[r2SCAN + SOC] AgTaO(SeO3)2 (Cmcm), holes (remark: The holes are so heavy that they may hop rather than move in bands, which the calculation assumes): Seebeck coefficient at 300 K (doping 1e+18 per cm³) = 730 μV/K, Seebeck coefficient at 300 K (doping 1e+19 per cm³) = 532 μV/K, Seebeck coefficient at 300 K (doping 1e+20 per cm³) = 334 μV/K, Seebeck coefficient at 300 K (doping 1e+21 per cm³) = 140 μV/K